Computed values

At the dielectric-dependent r²SCAN hybrid on r²SCAN geometries level, Sn replacing Si at an edge-type threading dislocation with an a-type Burgers vector in SiC in P6_3mc (4H polytype, Burgers vector 1/3⟨11-20⟩, line along [0001], glide plane (1-100), lowest core structure found, one defect per 10.1 Å of line) (remark: the same calculation in r2SCAN missed its lab check in Si; may not be converged with the cell's size; a better reconstructed core would probably bind less) shows a binding energy to the dislocation in charge state 0 (positive = attractive) of 2.37 eV.